Computed values

compound; case; method; remark; ⁷¹Ga QCC (C_Q) [MHz]
low-density a-InGaZnO4 (ρ = 5.53 g/cm³); "Ga atom (bonded to 4 O; 3.01 Å from the defect) at interstitial H (charge -1; as a hydroxyl; nearest metals Ga at 2.3 Å, Ga at 2.4 Å, Ga at 3.0 Å, Ga at 3.0 Å and Ga at 3.1 Å)"; LAK on r2SCAN geometries; "such values missed their lab check; a learned potential made the glass; metals trap two of the electrons, and in HSE06 such forms are almost never as stable as charge +1; includes a lasting rearrangement of the glass"; -14.1